First-principles data

tetragonal Rh-Ga compound RhGa$_{3}$(100) surface [P4$_{2}$/mnm, tetragonal], d$_{slab}$ = 6.5 Å / HSE06 / workfunction: 4.34 eV
double perovskite La$_{2}$MgGeO$_{6}$, substitutional C on the Ge site (C$_{\mathrm{Ge}}$), substitution level 1/4 / HSE06 / calculated largest E$_{g}$ near the Fermi energy: 5.522 eV / calculated E$_{LUMO}$ − E$_{HOMO}$: 5.522 eV